With r²SCAN, we obtain for Na2Al2Si3O10·2H2O (No. 43) (remark: signs depend on the cell's orientation) a piezoelectric constant d15 of 9.4 pC/N, a piezoelectric constant d24 of -4.5 pC/N, a piezoelectric constant d31 of 3.7 pC/N, a piezoelectric constant d32 of -3.1 pC/N and a piezoelectric constant d33 of -0.4 pC/N.
Calculations on WZ aluminum arsenide with r²SCAN (remark: signs depend on the cell's orientation) yield a piezoelectric constant d15 of -0.4 pC/N, a piezoelectric constant d31 of -0.1 pC/N and a piezoelectric constant d33 of 0.0 pC/N.